Simulation summary

According to DFT-PBEsol, the (100) surface of YCo2AlC [Cmcm] (3.8 Å film) has a surface energy of 2.06 J/m2.
According to DFT-r2SCAN, the (0 1 0) facet of AgIn2SbTe2 [Cmc21, No. 36] (11.8 Å film) has a surface energy of 0.22 J/m2.